Computed values

compound, symmetry, theory, mean distance from the Ti site to its first shell of neighbours [Å]
Y2TiMoCSi2, Cm, DFT (r2SCAN), 2.038